Calculated properties

Ba<sub>4</sub>Cl<sub>5</sub>F<sub>3</sub> (Pm, no. 6) by RPBE+D3 (remark: doubtful: it includes the strain energy of another functional's geometry) -> formation energy referenced to the Pnma phases of BaF<sub>2</sub> and BaCl<sub>2</sub> 24.36 meV per atom